Simulation summary

| Crystal | Symmetry | Functional | Unscreened plasma frequency [eV] | rms Fermi velocity ⟨v_F²⟩^(1/2) [×10⁵ m/s] | ρλ [×10⁻¹⁶ Ω m²] | Smallest intraband plasma frequency [eV] | ω_p,max [eV] | Product of resistivity and electron mean free path along the most favourable axis [×10⁻¹⁶ Ω m²] |
|---|---|---|---|---|---|---|---|---|
| ScMg₂Au | No. 99 | r²SCAN | 4.75 | 6.62 | 14.8 | 4.72 | 4.80 | 14.1 |